Simulation summary

Crystal  Space group  System  Functional  Remark  ΔE_f [eV]
TiNb  I4/mmm  neutral antisite Ti on the Nb sublattice (Ti_Nb) (site 2 of 2), 32-atom cell, Ti-rich  GGA-PBEsol  -  0.1
CoCuSn2  P-6m2  neutral Sn-on-Cu antisite, 32-atom cell, from the pure elements  LDA  doubtful: it includes the strain energy of another functional's geometry  0.4
Ba6RhSb2  P31m  neutral Sb vacancy (V_Sb), 27-atom cell, from the pure elements  r²SCAN  doubtful: it includes the strain energy of another functional's geometry  3.8
HfPt4S4Se6  C2/m  neutral Se vacancy (V_Se) (site 3 of 3), 30-atom cell, from the pure elements  r2SCAN+D3(BJ)  -  2.2
Ga6Al2As7Sb  Pmm2  neutral As vacancy (V_As) (site 2 of 4), 32-atom cell, from the pure elements  r²SCAN  -  4.0
Sc3Ag3InSe8  R-3m  neutral Sc self-interstitial (Sc_i), 30-atom cell, from the pure elements  LDA  doubtful: it includes the strain energy of another functional's geometry  -4.5
InYAl2N4  P3m1  neutral antisite Y on the In sublattice (Y_In), under +3% of biaxial strain in the (0001) plane (on the ordered crystal's own axes), 32-atom cell, from the pure elements  HSE  doubtful: it includes the strain energy of another functional's geometry  -3.1
Ni3Sb  Pm-3n  neutral O interstitial (O_i), 32-atom cell, Sb-rich  r²SCAN  -  -0.3
CaScAu4Al2  R-3m  neutral Ca vacancy, 32-atom cell, from the pure elements  r2SCAN+SOC  doubtful: it includes the strain energy of another functional's geometry  2.7
TaW2CrN4  P1  neutral W vacancy (V_W) (site 2 of 2), 32-atom cell, from the pure elements  mBEEF  doubtful: it includes the strain energy of another functional's geometry  -1.6
TiPt2Al  P4/mmm  neutral antisite Al on the Ti sublattice (Al_Ti), under -1% of biaxial strain in the (001) plane, 48-atom cell, from the pure elements  r²SCAN  -  0.5
Si2GeSn  P1  neutral Cu interstitial (Cu_i), 32-atom cell, from the pure elements  BEEF-vdW  doubtful: it includes the strain energy of another functional's geometry  1.1
HfNiAuAl  P-3m1  neutral Hf vacancy (V_Hf), 32-atom cell, from the pure elements  HSE  doubtful: it includes the strain energy of another functional's geometry  3.5
In3GaAl3P7  Imm2  neutral antisite In on the Al sublattice (In_Al) (site 1 of 3), 28-atom cell, from the pure elements  MACE-MPA-0 (machine-learned potential)  -  0.8
IrPdZnSn  I-4m2  neutral Sn vacancy (V_Sn), 32-atom cell, from the pure elements  LDA  doubtful: it includes the strain energy of another functional's geometry  2.3
Sc2Co3Pt  P63/mmc  neutral Co-on-Pt antisite, 36-atom cell, from the pure elements  r²SCAN  doubtful: it includes the strain energy of another functional's geometry  1.6
ZrCl2I2  P2/c  neutral Cu interstitial (Cu_i), 30-atom cell, from the pure elements  r2SCAN+D3(BJ)-ATM  doubtful: it includes the strain energy of another functional's geometry  1.1
La2Co3PtAs4  P-4m2  neutral antisite Co on the As sublattice (Co_As) (site 2 of 3), 30-atom cell, from the pure elements  GGA-PBEsol  -  2.1
RuCoCu2Al6  P3m1  neutral antisite Al on the Ru sublattice (Al_Ru), 40-atom cell, from the pure elements  AM05  doubtful: it includes the strain energy of another functional's geometry  1.5
CrNi2  I4/mmm  neutral Cr vacancy (V_Cr), 27-atom cell, Ni-rich  r2SCAN+rVV10  doubtful: it includes the strain energy of another functional's geometry  2.2
Sc5TiRu6  Cmmm  neutral Ru vacancy (V_Ru) (next to 6 Ru, 7 Sc and 1 Ti), 36-atom cell, from the pure elements  MACE-MPA-0 (machine-learned potential)  -  1.3
Ti3Fe8Al  R3m  neutral Ti vacancy (V_Ti) (next to 12 Fe and 4 Ti), 36-atom cell, from the pure elements  r²SCAN  doubtful: it includes the strain energy of another functional's geometry  3.6
UPTe  I4/mmm  neutral P-on-Te antisite, 30-atom cell, from the pure elements  MACE-MPA-0 (machine-learned potential)  -  0.4
Cd5ZnS4Se2  P3m1  neutral S vacancy (V_S) (site 4 of 4), 36-atom cell, from the pure elements  r²SCAN  -  2.9
Au2Ag  Pnma  neutral Au-on-Ag antisite, 24-atom cell, Au-rich  PET-OMat-S (machine-learned potential)  -  -0.1
SnGe4Si9  R3m  neutral Ge-on-Si antisite (site 8 of 9), 42-atom cell, from the pure elements  HSE  doubtful: it includes the strain energy of another functional's geometry  0.0
CdZnO2  I-42d  neutral O self-interstitial (O_i), 32-atom cell, from the pure elements  r²SCAN  -  1.6
Ga3AlAsSb3  P1  neutral Sb vacancy (V_Sb) (site 2 of 3), 32-atom cell, from the pure elements  r²SCAN  -  3.2
W3MoSe2Te6  P3m1  neutral He interstitial (He_i), 36-atom cell, from the pure elements  PET-OMat-S (machine-learned potential)  doubtful: it includes the strain energy of another functional's geometry  37.8
Pd3NiSb8  R-3  neutral antisite Sb on the Pd sublattice (Sb_Pd), 24-atom cell, from the pure elements  HSE  doubtful: it includes the strain energy of another functional's geometry  2.0
CrCo2Zn2  I4/mmm  neutral H interstitial, 25-atom cell, from the pure elements  r²SCAN  -  0.2
GeSi11  R3  neutral Si vacancy (site 3 of 7), 48-atom cell, Si-rich  HSE  doubtful: it includes the strain energy of another functional's geometry  4.3